First-principles data

HSE06 gives Hg substituting for Ag in chalcopyrite AgGaS2 (I-42d) (1 in 8) (remark: doubtful: it includes the strain energy of another functional's geometry) a substitution energy of 1.60 eV.

PBEsol gives a Li atom occupying a Zn lattice site (next to 6 Cu, 2 Pd and 4 Zn) in monoclinic Zn6Cu5Pd (C2/m) (1 in 18) a substitution energy of -0.04 eV.

SevenNet-0+D3(BJ) (machine-learned potential) gives a Si atom occupying a N lattice site (next to 4 Sc and 2 Y) in monoclinic InSc6YN8 (C2/m) (1 in 16) a substitution energy of 6.38 eV.

MACE-MPA-0 (machine-learned potential) predicts that a Sb atom occupying a Te lattice site in tetragonal CuNa5O2Te (P4/mmm) (1 in 4) has a substitution energy of 1.82 eV.

HSE06 predicts that Ti substituting for Ca in CaF2 (Fm-3m) (1 in 16) has a substitution energy of 2.61 eV.

HSE06 predicts that a La atom occupying a vanadium lattice site (12-fold site) in tetragonal V3B2 (P4/mbm) (1 in 18) (remark: doubtful: it includes the strain energy of another functional's geometry) has a substitution energy of 7.40 eV.

MACE-MPA-0 (machine-learned potential) predicts that an In atom occupying a Pb lattice site in alpha-PbO2 (1 in 8) has a substitution energy of -0.76 eV.

HSE06 gives an O atom occupying a N lattice site (site 1 of 3) in monoclinic Zr6N5 (C2/m) (1 in 15) a substitution energy of -1.07 eV.

WC predicts that a Na atom occupying a Ba lattice site in rhombohedral SrBa2TeO6 (R-3) (1 in 8) (remark: doubtful: it includes the strain energy of another functional's geometry) has a substitution energy of 4.79 eV.

optPBE-vdW gives Zn substituting for Ga in La2InGa (P4/mmm) (1 in 8) a substitution energy of 0.38 eV.

SevenNet-l3i5 (machine-learned potential) predicts that a Cd atom occupying a Na lattice site (site 2 of 2) in rhombohedral ScLiNa2Cl6 (R3) (1 in 6) has a substitution energy of 2.44 eV.

PBEsol predicts that Mo substituting for Cr (site 2 of 2) in Cr3C2 (Cmcm) (1 in 18) has a substitution energy of 0.37 eV.

r2SCAN+rVV10 gives a Cl atom occupying a Se lattice site in rhombohedral Pb4SSeTe2 (R-3m) (1 in 4) (remark: doubtful) a substitution energy of -0.14 eV.

HSE06 predicts that Mo substituting for Nb (site 3 of 5) in Nb14VSn (P4/mmm) (1 in 28) (remark: doubtful: it includes the strain energy of another functional's geometry) has a substitution energy of -0.11 eV.

PBEsol predicts that a Sn atom occupying a Ni lattice site (site 1 of 2) in rhombohedral Ni4BaO8 (R-3m) (1 in 8) (remark: doubtful) has a substitution energy of -1.97 eV.

r2SCAN gives a Zn atom occupying a Ge lattice site in tetragonal TaHfGe (I4/mmm) (1 in 10) a substitution energy of 1.79 eV.

r2SCAN+rVV10 predicts that a Hg atom occupying a Cu lattice site in orthorhombic CuYSrSeTe2 (Cmcm) (1 in 6) has a substitution energy of 1.38 eV.

r2SCAN+D3(BJ)-ATM predicts that a Ta atom occupying a Sn lattice site (site 1 of 2) in triclinic SnZrS4 (P1) (1 in 4) has a substitution energy of -2.33 eV.

HSE06 gives a Ni atom occupying a Ga lattice site in MAX-phase GaTi2N (1 in 8) a substitution energy of 1.14 eV.

r2SCAN predicts that an Y atom occupying a Gd lattice site in orthorhombic La3GdO (Cmmm) (1 in 6) has a substitution energy of 0.01 eV.

PET-MAD-S 1.6 (machine-learned potential) gives a Nb atom occupying a Ti lattice site in tetragonal Al4Ni2CoTi (P4/mmm) (1 in 4) a substitution energy of 0.47 eV.

SevenNet-l3i5 (machine-learned potential) gives Hf substituting for Ta in TiTaCo2Al4 (P4mm) (1 in 4) (remark: doubtful: it relaxed to a cell whose proportions differ from the given one's by over 8%) a substitution energy of -0.16 eV.

r2SCAN gives Te substituting for Sn in ilmenite-type ZnSnO3 (R-3) (1 in 8) a substitution energy of 3.50 eV.

r2SCAN gives a La atom occupying a Sc lattice site (12-fold site) in monoclinic Sc3AsTe (P2_1/m) (1 in 18) a substitution energy of -0.26 eV.

PET-MAD-S 1.6 (machine-learned potential) predicts that Hg substituting for Au in Ba2Pd4AuGe3 (P-4m2) (1 in 4) has a substitution energy of -0.09 eV.

r2SCAN gives an Al atom occupying a Ni lattice site (site 1 of 2) in tetragonal Ni3GeS4 (I-42m) (1 in 12) (remark: doubtful: it includes the strain energy of another functional's geometry) a substitution energy of -1.09 eV.

PET-OMat-S (machine-learned potential) predicts that a Fe atom occupying a Mo lattice site in cubic RhMoTaTi (F-43m) (1 in 8) has a substitution energy of 0.27 eV.

r2SCAN gives a Sc atom occupying a Zr lattice site in tetragonal AlPd9Zr2 (P4/mmm) (1 in 4) a substitution energy of -0.05 eV.

LDA predicts that a Te atom occupying an As lattice site (site 5 of 6) in triclinic AlGa2B3As6 (P1) (1 in 24) (remark: doubtful: it includes the strain energy of another functional's geometry) has a substitution energy of 1.40 eV.

LDA predicts that As substituting for Se (site 4 of 4) in VMo2NbSe8 (P-6m2) (1 in 24) (remark: doubtful: it includes the strain energy of another functional's geometry) has a substitution energy of 1.62 eV.

PBEsol predicts that a Gd atom occupying a La lattice site (next to 4 Al and 7 Ga) in triclinic AlGa3La3 (P-1) (1 in 12) has a substitution energy of -0.03 eV.

HSE06 gives a Cd atom occupying an Al lattice site (site 1 of 2) in tetragonal Al3Cu (I4/mmm) (1 in 24) a substitution energy of 0.46 eV.